Computed values

Formula & System & Method & Remark & Result \\
\hline
ZnSe (zinc monoselenide) & defect pair of an Al substitutional on Zn and a Zn-site vacancy (Al_Zn–V_Zn), charge -1, atom: Se with 3 Zn at 2.38 to 2.39 Å, 2.3 Å from the defect & r²SCAN ΔSCF & such values missed their lab check, which had only other elements & core-level Se 3d binding-energy shift (relative to the perfect crystal) -1.09 eV; initial-state part of the Se 3d shift (relative to the perfect crystal) -1.12 eV; final-state (screening) part of the Se 3d shift (relative to the perfect crystal) 0.03 eV \\
GaAs (gallium monoarsenide) & defect pair of an As antisite on the Ga site and a Se substitutional on As (As_Ga–Se_As), charge +1, atom: Se with 3 Ga at 2.45 to 2.46 Å and 1 As at 3.02 Å, part of the defect & r²SCAN ΔSCF & such values missed their lab check, which had only other elements; one k-point can split like atoms by about 0.3 eV & core-level Se 3d binding-energy shift (relative to Se on As's site at charge +1) -0.86 eV; initial-state part of the Se 3d shift (relative to Se on As's site at charge +1) -0.86 eV; final-state (screening) part of the Se 3d shift (relative to Se on As's site at charge +1) 0.00 eV \\
amorphous HfO2 on single-layer WSe2 & Se atom (bonded to 3 W at 2.50 Å; 3.5 Å from the defect's centre; 1.4 Å into the monolayer WSe2 from the other interface) at a Se vacancy (charge -1; spin moment 1 μB; 1.6 Å into the monolayer WSe2 from the interface) in a stack & PBEsol ΔSCF on HSE06+D3(BJ) geometries & atoms' shifts narrowly missed their lab check; one small model of the interface; the mean of any spin-split line & core-level Se 3d binding-energy shift (relative to the same atom without the defect) -0.46 eV \\